Computed values

Al1 Ca1 Zn1 [#129] was studied in DFT-LDA, where its DOS within ~0.2 eV of EF equals 0.499 states/eV per atom. Al5 Ga3 [#65] was studied in HSE (remark: doubtful: it relaxed to a cell whose proportions differ from the given one's by over 8%), where its DOS within ~0.2 eV of EF equals 0.345 states/eV per atom. Within GGA-PBEsol, Mo4 Sc1 Zr1 [#216] is found to have a DOS within ~0.2 eV of EF of 0.730 states/eV per atom, a shear modulus (VRH average) of 61.97 GPa, a VRH-averaged elastic modulus E of 167.5 GPa, an elastic stiffness constant C11 of 257.1 GPa, an elastic stiffness constant C12 of 153.1 GPa and an elastic stiffness constant C44 of 69.68 GPa. Within revTPSS, Ca1 Hf1 Ir2 Nb1 [#119] is found to have a DOS within ~0.2 eV of EF of 0.567 states/eV per atom. Cu1 In1 Sc2 [#123] (pressurized to 1 GPa) was studied in HSE03, where its DOS within ~0.2 eV of EF equals 0.537 states/eV per atom and its mean Fermi velocity ⟨vF⟩ equals 4.362 10⁵ m/s. Within AM05, Al1 Au2 Zn1 [#123] (keeping the MgAu2Al lattice) is found to have a DOS within ~0.2 eV of EF of 0.238 states/eV per atom and a mean Fermi velocity ⟨vF⟩ of 12.68 10⁵ m/s. Within r²SCAN, Ca1 La1 Pd1 Zn2 [#44] ((100) in-plane biaxial strain of -1.2%) is found to have a DOS within ~0.2 eV of EF of 0.641 states/eV per atom, a total energy per atom referenced to zero strain of 2.162 meV atom⁻¹ and an average in-plane stress (tensile positive) of -1.340 GPa. Pd3In [Pm-3m] (-0.8% uniaxial strain along [110]) was studied in DFT-LDA, where its DOS within ~0.2 eV of EF equals 0.849 states/eV per atom and its mean Fermi velocity ⟨vF⟩ equals 3.425 10⁵ m/s. Within r²SCAN, Al4 N3 P1 [#156] (pressurized to 3 GPa) is found to have a DOS within ~0.2 eV of EF of 0.035 states/eV per atom. Within r²SCAN, Mg1 N1 Zr3 [#47] ((100) in-plane biaxial strain of -3.6%) is found to have a DOS within ~0.2 eV of EF of 0.484 states/eV per atom, a total energy per atom referenced to zero strain of 41.51 meV atom⁻¹ and an average in-plane stress (tensile positive) of -10.29 GPa. Pt2Cu5Ni [I4/mmm] (+2% biaxial strain in the (100) plane) was studied in r²SCAN (remark: doubtful: the average over energy may be far from the value at the Fermi level itself, and can even change the other way), where its DOS within ~0.2 eV of EF equals 0.651 states/eV per atom. Within vdW-DF3-opt1, LaBr2 [R3m] (+2.4% biaxial strain in the (0001) plane, other dimensions held) (remark: doubtful: the average over energy may be far from the value at the Fermi level itself, and can even change the other way) is found to have a DOS within ~0.2 eV of EF of 1.519 states/eV per atom. Within r²SCAN, Cr1 Mn3 Mo2 [#166] ((0001) in-plane biaxial strain of -0.5%) is found to have a DOS within ~0.2 eV of EF of 1.372 states/eV per atom, a total energy per atom referenced to zero strain of 0.769 meV atom⁻¹ and an average in-plane stress (tensile positive) of -2.301 GPa. Within vdW-DF-cx, C1 Mg1 Y3 [#221] is found to have a DOS within ~0.2 eV of EF of 1.356 states/eV per atom. Within OFR2, CuO [P42/mmc] is found to have a DOS within ~0.2 eV of EF of 0.538 states/eV per atom and a mean Fermi velocity ⟨vF⟩ of 3.081 10⁵ m/s. Cu1 Nb1 [#10] was studied in GGA-PBEsol, where its DOS within ~0.2 eV of EF equals 0.858 states/eV per atom.